| Formula | Symmetry | System | Theory | Remark | Result | expt. |
|---|---|---|---|---|---|---|
| CaNb2O8Sn | I-4m2, tetragonal | - | HSE06 hybrid DFT | - | calculated band gap 3.74 eV | - |
| RhPt5Ru4 | P4/mmm | on the lattice of RhPt5Cu4 | r2SCAN meta-GGA | doubtful | density of states within about 0.2 eV of the Fermi level 1.246 states/eV per atom | - |
| HgGa2SSe3 | P1 | - | HSE06 hybrid DFT | - | calculated band gap 2.03 eV | - |
| Cd5MgSe3Te3 | Pm, monoclinic | - | DFT-LDA | doubtful: it includes the strain energy of another functional's geometry | formation energy -0.51 eV/atom | - |
| HfSiO4 | Cmmm | +2.4% biaxial strain in the (010) plane, other dimensions held | HSE06 hybrid DFT | - | calculated band gap 3.41 eV | unstrained HfSiO4 (amorphous): band gap 6.0 eV |
| CuIr7 | Fm-3m, cubic | - | vdW-DF-cx | - | density of states within about 0.4 eV of the Fermi level 1.230 states/eV per atom | - |
| CoRu2Al2 | Imm2 | - | PET-OMat-S (machine-learned potential) | without LO-TO splitting | highest zone-center phonon 373 cm-1 | - |
| Fe7Pt | Pmmm | - | HSE06 hybrid DFT | - | calculated band gap 0.00 eV | - |
| KO4Se | P-1, triclinic | - | optB88-vdW | doubtful: it relaxed to a cell whose proportions differ from the given one's by over 8% | volume 16.1 Å³/atom | - |
| C3H9Br2ITe | C2/c, monoclinic | - | DFT (PBEsol) | without LO-TO splitting | highest zone-center phonon 3097 cm-1 | - |
| Au3Pd4 | I4/mmm, tetragonal | - | r2SCAN meta-GGA | - | density of states within about 0.2 eV of the Fermi level 0.969 states/eV per atom | - |
| Ba2BiO6Sc | Fm-3m, cubic | - | HSE06 hybrid DFT | - | calculated band gap 3.63 eV | - |
| AuAgO2 | R-3m | on the lattice of ScAgO2 | HSE06 hybrid DFT | - | calculated band gap 0.00 eV | - |
| HLaSe | P-6m2, hexagonal | - | SCAN | - | calculated smallest direct gap 2.786 eV | - |
| Au2Co7 | P-31m, trigonal | - | PBEsol+SOC | - | density of states within about 0.2 eV of the Fermi level 0.966 states/eV per atom; largest spin moment on one atom 1.670 μB; largest orbital moment on one atom, in size 0.084 μB | - |
| Na5NpO6 | C2/m, monoclinic | +2.25% (100) biaxial strain | PET-OMat-S+D3(BJ) (machine-learned potential) | - | energy relative to the unstrained cell 4.875 meV/atom; mean in-plane stress, positive in tension 2.653 GPa | - |